Calculated properties

CaIr2O6 (space group P-31m) by DFT-HSE06 => maximum hole effective mass over all directions 6.9 m_e, m*_DOS,h 8.9 m_e, effective density of states in the valence band at 300 K 6.6e+20 cm^-3
Bi4Te3Se3 (space group Cm) by HSE06 + SOC => maximum hole effective mass over all directions 0.84 m_e, m*_DOS,h 0.63 m_e, effective density of states in the valence band at 300 K 1.3e+19 cm^-3
Ag2HgGeO4 (space group Fmm2) by HSE06 + SOC => maximum hole effective mass over all directions 4.4 m_e, m*_DOS,h 4.1 m_e, effective density of states in the valence band at 300 K 2.1e+20 cm^-3
SrCuSb (space group P63/mmc) by HSE06 + SOC => maximum hole effective mass over all directions 0.53 m_e, m*_DOS,h 0.16 m_e, effective density of states in the valence band at 300 K 1.6e+18 cm^-3